Simulation summary

We ran r2SCAN with semicore states on an O atom (bonded to 1 In, 1 Ga and 1 Zn at 1.87 to 2.06 Å) in amorphous InGaZnO4 of low density (5.24 g/cm³) (defect-free, quenched sample 5) (remark: such values missed their lab check; a learned potential made the glass) and found that its ¹⁷O quadrupole coupling constant (C_Q) is 5.05 MHz.